Computed values

Task: estimate the DFT-PBEsol result for Ga2CuLiSe4 (I-42m).
Answer: formation energy -0.65 eV per atom

Task: estimate the DFT (r2SCAN) result for Au2BaSi (Pmmn).
Answer: formation energy -0.49 eV per atom

Q: What does DFT (LDA) give for VTaNb (Imma) (remark: doubtful: it includes the strain energy of another functional's geometry)?
A: The formation energy is 0.10 eV per atom.

Q: What does MACE-MPA-0 (machine-learned potential) give for Ga3AlBa4O10 (Fmm2)?
A: The formation energy is -2.45 eV per atom.

Task: estimate the rev-vdW-DF2 result for Cd2Zn3S2Se3 (R3m) (remark: doubtful: it includes the strain energy of another functional's geometry).
Answer: formation energy -0.67 eV per atom

Q: What does WC give for Au2HfCa (P4/mmm)?
A: The formation energy is -0.63 eV per atom.

Q: What does DFT (LDA) give for Pb3Ge4S3Se4 (R3m)?
A: The formation energy is -0.39 eV per atom.

Task: estimate the HSE06+D3(BJ) result for CuNCO (Cmcm).
Answer: formation energy 0.42 eV per atom

Q: What does DFT-PBEsol give for CuFrS (Cmcm)?
A: The formation energy is -0.72 eV per atom.

Task: estimate the DFT-PBEsol result for Al3Rh (Pm-3n).
Answer: formation energy -0.59 eV per atom

Q: What does DFT-PBEsol give for Ga2InPAs2 (I-4m2)?
A: The formation energy is -0.27 eV per atom.

Q: What does r2SCAN+SOC give for YTi2Al6 (P6/mmm)?
A: The formation energy is -0.34 eV per atom.